Calculated properties

Q: What does ωB97M-V/SMD//B3LYP-D4 with no outer waters give for the aqueous [Co(C₂H₄O₇P₂)(H₂O)₄]²⁻ ion (octahedral, quartet, ligand bound by 2 phosphoryl O, protonated at alcohol O; ligand, in any protonation state: 1-hydroxyethane-1,1-diphosphonate)?
A: The lowest Wiberg bond order from Co to the ligand's phosphoryl O is 0.21, the highest Wiberg bond order from Co to the ligand's phosphoryl O is 0.22, the lowest Co–H2O bond order (Wiberg) is 0.13 and the highest WBI among the Co–H2O bonds is 0.15.